{"formula": "CsAcSSe", "sg": "R3m", "case": "H_i[0], periodic cell with 28 atoms", "xc": "r2SCAN meta-GGA", "maximum spin magnetic moment on a single atom [μB]": 0.201}